Computed values

When Si substituting for Al in Ti4Al3 (space group Cmmm) (1 in 12) is calculated with TM, the mean density of states in a window of roughly ±0.4 eV centred on EF is 0.653 states/eV per atom.

When the (100) surface of BaAgBi (space group P4/nmm) (7.5 Å film) is calculated with r2SCAN meta-GGA, the average nearest-neighbor distance is 3.079 Å, the geometric slab thickness excluding atomic radii is 5.408 Å and the minimum nearest-neighbour distance is 2.860 Å.

We ran r2SCAN meta-GGA on Al6BP7 (space group #160) and found that its a is 3.790 Å and its unit cell dimension c is 65.40 Å.

We ran DFT-LDA on ordered Cd0.5Hg0.5S0.25Se0.75(11-20) (space group #156) (10.7 Å film) and found that its ionization energy is 5.8 eV.

We ran SevenNet-0 (machine-learned potential) on AlMn2W (space group #225) and found that its cell volume per atom is 13 Å^3/atom.

We ran r2SCAN meta-GGA on AlBaAsPO8 (space group #156) (remark: doubtful: two programs disagree under PBEsol) and found that its mean bond length at the As site for 4-fold coordination is 1.665 Å.

When the (110) surface of plutonium diantimonide (PuSb2) (space group #64) (8.6 Å film) is calculated with rVV10, the work function Φ is 3.9 eV.

When La2Pt2GaGe5 (space group Amm2) is calculated with DFT-LDA, the mean density of states in a window of roughly ±0.4 eV centred on EF is 0.331 states/eV per atom.